Compound; Symmetry; Case; Theory; Remark; Result
VTiGe; P-62m, No. 189; -; DFT-PBEsol; without LO-TO splitting; top zone-centre optical mode 365 cm^-1
CdLa3O; Pm-3m, No. 221; -1% uniaxial strain along [110]; HSE12s; -; V/N 26.4 Å^3/atom
Zr2N2O; C2/m, No. 12; -; DFT-r2SCAN; -; V/N 14.0 Å^3/atom
ordered Cs0.4K0.6Cl0.2I0.8; Immm, No. 71; -; DD-RSH-CAM+SOC; -; calculated band gap 6.27 eV
HfPt2Ga; P63/mmc; +0.75% biaxial strain in the (11-20) plane; DFT-HSE06; -; "near-Fermi-level density of states (DOS, window half-width ≈ 0.2 eV) 0.302 states/eV per atom; elastic strain energy 1.952 meV atom⁻¹; mean in-plane stress (negative in compression) 2.408 GPa"
SnHfSiGeO7; P1; -3.6% uniaxial strain along [001]; DFT-PBEsol; -; "elastic strain energy 4.931 meV atom⁻¹; stress along the uniaxial loading direction (positive for tension) -3.259 GPa"
copper trifluoride; R-3c, No. 167; -; DFT-PBEsol; without LO-TO splitting; top zone-centre optical mode 557 cm^-1
MgAu2F8; C2/m, No. 12; -1.5% biaxial strain in the (001) plane; r²SCAN+D3(BJ); -; calculated lowest direct band-gap energy E_dir 2.243 eV